First-principles data

At the r²SCAN+U with the RPA's correction level, the neutral point defect V_Mn in MnMgO3 ilmenite shows a RPA-corrected E_f(V_Mn) of 11.28 eV.
According to r²SCAN with the RPA's correction, the neutral point defect V_Mn in Al2NiMn (P4/mmm, No. 123) has a RPA-corrected E_f(V_Mn) of 0.93 eV.